First-principles data

one NO molecule on free-standing monolayer h-BN with a four-atom hole (one N and its three neighbours) whose 6 rim atoms are replaced by O | rev-vdW-DF2 on r2SCAN+rVV10 geometries (remark: r2SCAN+rVV10 missed its lab check on the few such cases measured; a lower site may be missing; partly strain, at r2SCAN+rVV10's lattice constant) | barrier to pass through the sheet from its deepest physisorption well: 0.76 eV